1. SnGe3Si10 in Cm, neutral germanium vacancy defect (v_{Ge}) (site 1 of 3), 28-atom cell: PBEsol mean outward NN displacement Δr around the defect -0.536 angstrom, greatest distance moved by any host atom 1.444 angstrom
2. Ti10Ge3Si3 in Amm2, neutral germanium-on-titanium antisite (Ge_{Ti}) (next to 3 Ge, 3 Si and 2 Ti), 32-atom cell: r2SCAN mean outward NN displacement Δr around the defect 0.025 angstrom, greatest distance moved by any host atom 0.092 angstrom